First-principles data

Crystal & Functional & τ$_{ideal}$ on (001) along [100] [GPa] & Shear strain at peak stress [%] \\
\hline
LiNbO3-type MnO$_3$Sn & r²SCAN+U & 12.17 & 18 \\